Simulation summary

Within PBEsol, Hf3C (space group P6322) is found to have a volume per atom of 17.7 Å^3/atom. Within PET-OMat-S (machine-learned potential), ZrTiTa2Ge2 (space group #63) is found to have a bulk elastic modulus of 144 GPa. Within r2SCAN, an As dopant on a Mn site (5-fold site) in eta-manganese(II) nitride (1 in 24) is found to have a unit-cell parameter a of 2.981 Å, a lattice constant c of 12.06 Å, an average of the 5 shortest interatomic distances from the doping site of 2.406 Å and an atomic volume change ΔΩ/Ω0 of 1.724 %. Within HISS, LiGaSi2O6 clinopyroxene (space group #15) is found to have a computed Eg (direct) of 7.793 eV.